r2SCAN+rVV10 run on surface-hydroxylated m-ZrO2(-111) (4.5 OH_br/nm²), surface Zr atom (bonded to 6 O, and to N of the adsorbate; 1.2 Å below the adsorbate-free surface's top heavy atom) beside the adsorbed product of the step (O)2Zr(NMe2)2* + H2O → (O)2Zr(NMe2)(OH)* + HNMe2 (earlier: Zr(NMe2)4 binds at O-H and loses NMe2 as HNMe2, then the grafted group loses NMe2 as HNMe2 to another O-H), coverage 0.75 per nm² (remark: the product may have lower forms) finished: shortest bond length Zr-O = 2.09 Å, longest bond length Zr-O = 2.27 Å, bond length Zr-N (to the adsorbate) = 2.32 Å